optB86b-vdW+U run on VSe2, sheet finished: ionization energy = 5.9 eV
rev-vdW-DF2 run on monoclinic WMo2Se3Te3 [Cm], sheet, 1L (remark: doubtful) finished: ionization energy = 5.1 eV
DFT-HSE06 run on tetragonal Rb2CuAuCl2Br4(100) [I4/mmm], film thickness 3.7 Å finished: ionization energy = 6.4 eV
BEEF-vdW run on rhombohedral Al4NP3(11-20) [R3m], film thickness 7.4 Å finished: ionization energy = 6.0 eV